| Formula | Symmetry | System | Functional | Result | expt. |
|---|---|---|---|---|---|
| BaW24Al6B24 | P-42m, #111 | - | r2SCAN meta-GGA | crystal density 12.85 g/cc; signed distance to the hull of all other phases (positive above) 22 meV atom⁻¹; cohesive energy per atom 6.95 eV/atom; electronic DOS g(E_F) 0.27 per eV per atom | - |
| Cs2Ge2SiO7 | Cc, #9 | - | r2SCAN+rVV10 | crystal density 4.44 g/cc; signed distance to the hull of all other phases (positive above) 27 meV atom⁻¹; cohesive energy per atom 5.11 eV/atom | - |
| Ba2NiPtO6 | P21/m, #11 | - | r2SCAN meta-GGA | crystal density 7.19 g/cc; signed distance to the hull of all other phases (positive above) 8 meV atom⁻¹; cohesive energy per atom 4.99 eV/atom | - |
| Fe2Pt | P2/m, #10 | - | r2SCAN meta-GGA | crystal density 12.66 g/cc; signed distance to the hull of all other phases (positive above) 53 meV atom⁻¹; cohesive energy per atom 5.19 eV/atom; electronic DOS g(E_F) 0.59 per eV per atom | - |
| Sc3Hf2N5 | I4/mmm, #139 | - | r2SCAN meta-GGA | crystal density 8.18 g/cc; signed distance to the hull of all other phases (positive above) 5 meV atom⁻¹; cohesive energy per atom 7.01 eV/atom; electronic DOS g(E_F) 0.18 per eV per atom | - |
| RhPtAl4 | P4/mmm, #123 | - | r2SCAN meta-GGA | crystal density 6.68 g/cc; cohesive energy per atom 5.09 eV/atom; electronic DOS g(E_F) 0.398 per eV per atom | - |
| GaTe (gallium(II) telluride) | R-3m, #166 | - | r2SCAN+rVV10 | crystal density 5.39 g/cc; signed distance to the hull of all other phases (positive above) 6 meV atom⁻¹; cohesive energy per atom 3.18 eV/atom | GaTe (monoclinic, C2/m): density 5.44 g/cm³ |
| Cu6BN | P-3m1, #164 | - | r2SCAN meta-GGA | crystal density 7.51 g/cc; signed distance to the hull of all other phases (positive above) 63 meV atom⁻¹; cohesive energy per atom 4.58 eV/atom; electronic DOS g(E_F) 0.22 per eV per atom | - |
| NaY2PS2 | P-3m1, #164 | - | r2SCAN meta-GGA | crystal density 3.60 g/cc; signed distance to the hull of all other phases (positive above) 6 meV atom⁻¹; cohesive energy per atom 5.16 eV/atom | - |
| MgZnAs2 | Pca21, #29 | - | r2SCAN meta-GGA | crystal density 4.81 g/cc; signed distance to the hull of all other phases (positive above) 83 meV atom⁻¹; cohesive energy per atom 2.61 eV/atom | - |
| Hf2Tl2N | P-3m1 | - | r2SCAN+rVV10 | crystal density 13.85 g/cc; signed distance to the hull of all other phases (positive above) 189 meV atom⁻¹; cohesive energy per atom 5.25 eV/atom; electronic DOS g(E_F) 0.65 per eV per atom | - |
| RaAg2GeS4 | I222, #23 | - | r2SCAN meta-GGA | crystal density 5.35 g/cc; signed distance to the hull of all other phases (positive above) -33 meV atom⁻¹; cohesive energy per atom 3.76 eV/atom | - |
| ScTiNiSi2 | C2/m, #12 | - | r2SCAN meta-GGA | crystal density 4.62 g/cc; signed distance to the hull of all other phases (positive above) 51 meV atom⁻¹; cohesive energy per atom 5.36 eV/atom; electronic DOS g(E_F) 0.64 per eV per atom | - |
| NbCo4Sb2Te2 | P42/m, #84 | - | r2SCAN meta-GGA | crystal density 7.75 g/cc; signed distance to the hull of all other phases (positive above) 173 meV atom⁻¹; cohesive energy per atom 3.96 eV/atom; electronic DOS g(E_F) 0.45 per eV per atom | - |
| LaRhO3 (lanthanum rhodate) | Pnma, #62 | - | DFT (PBEsol) | crystal density 7.85 g/cc; signed distance to the hull of all other phases (positive above) -41 meV atom⁻¹ | density 7.866 g/cm³ (perovskite, from unit-cell volume) |
| CaLaSiPS6 | R3, #146 | - | r2SCAN meta-GGA | crystal density 2.75 g/cc; cohesive energy per atom 4.53 eV/atom | - |
| Sc3Ge2N4 | P-3m1 | - | r2SCAN meta-GGA | crystal density 4.68 g/cc; signed distance to the hull of all other phases (positive above) 269 meV atom⁻¹; cohesive energy per atom 5.55 eV/atom; electronic DOS g(E_F) 0.21 per eV per atom | - |
| BaMg2GaAlN4 | I-4, #82 | - | r2SCAN meta-GGA | crystal density 4.75 g/cc; signed distance to the hull of all other phases (positive above) -29 meV atom⁻¹; cohesive energy per atom 4.48 eV/atom | - |
| BaMo3N6 | P-62m, #189 | - | r2SCAN meta-GGA | crystal density 5.72 g/cc; signed distance to the hull of all other phases (positive above) 292 meV atom⁻¹; cohesive energy per atom 5.15 eV/atom; electronic DOS g(E_F) 0.69 per eV per atom | - |
| W12Te2Se11S11 | P31m, #157 | - | r2SCAN+D4 | crystal density 8.44 g/cc; signed distance to the hull of all other phases (positive above) 21 meV atom⁻¹ | - |
| La2CuO4 (lanthanum cuprate) | Cmce, #64 | - | r2SCAN meta-GGA | crystal density 7.07 g/cc; signed distance to the hull of all other phases (positive above) 25 meV atom⁻¹; cohesive energy per atom 6.15 eV/atom | density 7.03 g/cm³ (single crystal, annealed in N2) |
| ZrIr | Pnma | - | DFT (PBEsol) | crystal density 13.12 g/cc; signed distance to the hull of all other phases (positive above) 6 meV atom⁻¹; electronic DOS g(E_F) 0.56 per eV per atom | - |
| Na2CuSbSe4 | I-42m, #121 | - | r2SCAN+rVV10 | crystal density 4.11 g/cc; signed distance to the hull of all other phases (positive above) 123 meV atom⁻¹; cohesive energy per atom 3.05 eV/atom | - |
| InRuO4 | P21/c, #14 | - | r2SCAN meta-GGA | crystal density 6.61 g/cc; signed distance to the hull of all other phases (positive above) 5 meV atom⁻¹; cohesive energy per atom 4.71 eV/atom | - |
| Sc2FeRu2Al | Cmcm, #63 | - | r2SCAN meta-GGA | crystal density 6.50 g/cc; signed distance to the hull of all other phases (positive above) 41 meV atom⁻¹; cohesive energy per atom 5.32 eV/atom; electronic DOS g(E_F) 0.68 per eV per atom | - |
| ScPaHf23Si7O64 | P-42m | - | r2SCAN meta-GGA | crystal density 9.07 g/cc; signed distance to the hull of all other phases (positive above) 78 meV atom⁻¹; cohesive energy per atom 7.46 eV/atom | - |
| BaNb3O6 | Immm, #71 | - | r2SCAN meta-GGA | crystal density 6.44 g/cc; signed distance to the hull of all other phases (positive above) 130 meV atom⁻¹; cohesive energy per atom 6.59 eV/atom; electronic DOS g(E_F) 0.23 per eV per atom | - |
| MnN (manganese mononitride) | Fm-3m, #225 | nonmagnetic calculation | r2SCAN meta-GGA | crystal density 7.23 g/cc; cohesive energy per atom 3.85 eV/atom; electronic DOS g(E_F) 1.357 per eV per atom | - |
| MgB2N2 | R-3m, #166 | - | r2SCAN+rVV10 | crystal density 3.41 g/cc; signed distance to the hull of all other phases (positive above) 377 meV atom⁻¹; cohesive energy per atom 5.55 eV/atom | - |
| K2BiS2 | P21/c, #14 | - | r2SCAN+rVV10 | crystal density 3.62 g/cc; signed distance to the hull of all other phases (positive above) 115 meV atom⁻¹; cohesive energy per atom 3.07 eV/atom | - |
| Sc4Zr2Ti3Al19 | P4/mmm, #123 | - | BEEF-vdW | crystal density 3.51 g/cc; signed distance to the hull of all other phases (positive above) 52 meV atom⁻¹; electronic DOS g(E_F) 0.43 per eV per atom | - |
| Sc6Os6Ga16Sn | Fm-3m, #225 | - | r2SCAN meta-GGA | crystal density 9.03 g/cc; signed distance to the hull of all other phases (positive above) 12 meV atom⁻¹; cohesive energy per atom 4.69 eV/atom; electronic DOS g(E_F) 0.37 per eV per atom | - |